- free-standing HfO2 slab (parent phase: polar orthorhombic Pca21, orientation: (101), cation layers: 8), polar axis c, in-plane lattice relaxed, with areas as cut, bare, faces named by its polarization as cut: HSE06 on r2SCAN+rVV10 geometries (remark: not checked against measurements; the film left that phase as it relaxed, and what it became depends on the search; the k-mesh can miss a band edge) ionisation potential at the positive polar surface 7.86 eV, ionization potential of the negatively polarized surface 7.87 eV, electron affinity E_vac − E_C on the side with positive bound polarization charge 2.10 eV, electron affinity E_vac − E_C on the side with negative bound polarization charge 2.11 eV, theoretical band-gap energy (counting any surface states) 5.76 eV
- freestanding (010)-oriented monoclinic ZrO2 (P21/c) thin film with a thickness of 6 cation layers, with 2 × (O added as a peroxide) on each face per 27 Å² cell: r2SCAN+rVV10 (remark: the same calculation in HSE06 missed its lab check; the k-mesh can miss a band edge) average bulk-referenced IP of the two surfaces 8.21 eV
- free-standing Hf0.5Zr0.5O2 slab (parent phase: polar orthorhombic Pca21, orientation: (001), cation layers: 2), polar axis c, Hf and Zr in alternate planes, with 1 × (OH⁻ added on the positive face and H⁺ added on the negative face) per 26 Å² cell: HSE06 on r2SCAN+rVV10 geometries (remark: not checked against measurements; it may have no barrier to the lower form; sensitive to the arrangement of H; only metastable; the k-mesh can miss a band edge) ionisation potential at the positive polar surface 7.50 eV, ionization potential of the negatively polarized surface 7.13 eV, electron affinity E_vac − E_C on the side with positive bound polarization charge 2.37 eV, electron affinity E_vac − E_C on the side with negative bound polarization charge 2.00 eV, theoretical band-gap energy (counting any surface states) 5.14 eV